{"compound": "gaseous Ta(SiMe3)F4", "method": "PBE0-D3(BJ)", "permanent electric dipole moment [D]": 2.08, "energy of the highest occupied molecular orbital [eV]": -7.52, "computed HOMO/LUMO gap, ΔE_H-L [eV]": 5.46, "E_ZPVE [kJ/mol]": 315.5, "entropy at 298 K and standard pressure [J/(mol K)]": 509, "calculated harmonic wavenumber of the strongest IR absorption band [cm^-1]": 864}
{"compound": "gaseous ZnCl(NEt2)", "system": "name: chloro(diethylamido)zinc", "method": "ωB97M-V without VV10//ωB97X-D3(BJ)", "permanent electric dipole moment [D]": 2.64}
{"compound": "an isolated pair of neutral H and Ag atoms", "system": "lowest electronic state found, positive if the Ag end is positive", "method": "scalar-relativistic r2SCAN", "electric dipole moment μ(r = 0.25 Å) [D]": 0.54, "electric dipole moment μ(r = 0.3 Å) [D]": 0.63, "electric dipole moment μ(r = 0.35 Å) [D]": 0.70, "electric dipole moment μ(r = 0.4 Å) [D]": 0.75, "electric dipole moment μ(r = 0.45 Å) [D]": 0.78, "electric dipole moment μ(r = 0.5 Å) [D]": 0.81}
{"compound": "gaseous TaCl5(AsH3)", "method": "PBE0-D3(BJ)", "permanent electric dipole moment [D]": 3.45, "energy of the highest occupied molecular orbital [eV]": -8.55, "computed HOMO/LUMO gap, ΔE_H-L [eV]": 5.24, "E_ZPVE [kJ/mol]": 81.6, "entropy at 298 K and standard pressure [J/(mol K)]": 469, "calculated harmonic wavenumber of the strongest IR absorption band [cm^-1]": 358}
{"compound": "an isolated pair of neutral Rb and Ir atoms", "system": "lowest electronic state found, positive if the Ir end is positive", "method": "scalar-relativistic r2SCAN", "electric dipole moment μ(r = 0.8 Å) [D]": 0.17, "electric dipole moment μ(r = 0.9 Å) [D]": -0.62, "electric dipole moment μ(r = 1 Å) [D]": -0.14, "electric dipole moment μ(r = 1.1 Å) [D]": 0.37, "electric dipole moment μ(r = 1.2 Å) [D]": 0.55, "electric dipole moment μ(r = 1.3 Å) [D]": 0.43}
{"compound": "gaseous WO(NH2)4", "method": "PBE0-D3(BJ)", "permanent electric dipole moment [D]": 2.37, "energy of the highest occupied molecular orbital [eV]": -6.89, "computed HOMO/LUMO gap, ΔE_H-L [eV]": 5.19, "E_ZPVE [kJ/mol]": 281.3, "entropy at 298 K and standard pressure [J/(mol K)]": 388, "calculated harmonic wavenumber of the strongest IR absorption band [cm^-1]": 396}
{"compound": "gaseous Ga(C5Me5)", "method": "PBE0-D3(BJ)", "permanent electric dipole moment [D]": 0.83, "energy of the highest occupied molecular orbital [eV]": -6.04, "computed HOMO/LUMO gap, ΔE_H-L [eV]": 5.79, "E_ZPVE [kJ/mol]": 581.3, "entropy at 298 K and standard pressure [J/(mol K)]": 468, "calculated harmonic wavenumber of the strongest IR absorption band [cm^-1]": 3037}
{"compound": "gaseous InF(OH)", "system": "name: fluoro(hydroxo)indium", "method": "ωB97M-V without VV10//ωB97X-D3(BJ)", "permanent electric dipole moment [D]": 4.05}
{"compound": "gaseous C4H11ClSi (SMILES C[Si](C)(C)CCl)", "system": "from the crystal with space group Pna21, 4 formula units per primitive cell", "method": "rev-vdW-DF2", "dipole moment magnitude [D]": 2.09, "harmonic frequency of the softest vibrational mode [cm^-1]": 66, "mean bond length ⟨d(Si–C)⟩ [Å]": 1.884}
{"compound": "cesium–mercury neutral-atom pair in isolation", "system": "most stable electronic state found, plus sign indicates excess positive charge on the Hg side", "method": "scalar-relativistic r2SCAN", "electric dipole moment μ(r = 2.6 Å) [D]": -7.78, "electric dipole moment μ(r = 2.8 Å) [D]": -8.19, "electric dipole moment μ(r = 3 Å) [D]": 1.23, "electric dipole moment μ(r = 3.25 Å) [D]": 0.53, "electric dipole moment μ(r = 3.5 Å) [D]": -0.02, "electric dipole moment μ(r = 3.75 Å) [D]": -0.43}
{"compound": "chlorine–calcium neutral-atom pair in isolation", "system": "most stable electronic state found, plus sign indicates excess positive charge on the Ca side", "method": "scalar-relativistic r2SCAN", "electric dipole moment μ(r = 0.15 Å) [D]": -0.48, "electric dipole moment μ(r = 0.2 Å) [D]": -1.66, "electric dipole moment μ(r = 0.25 Å) [D]": 0.28, "electric dipole moment μ(r = 0.3 Å) [D]": 0.17, "electric dipole moment μ(r = 0.35 Å) [D]": -0.92, "electric dipole moment μ(r = 0.4 Å) [D]": 5.19}
{"compound": "gaseous Mg(SH)", "system": "name: (sulfanyl)magnesium", "method": "ωB97M-V without VV10//ωB97X-D3(BJ)", "permanent electric dipole moment [D]": 3.01}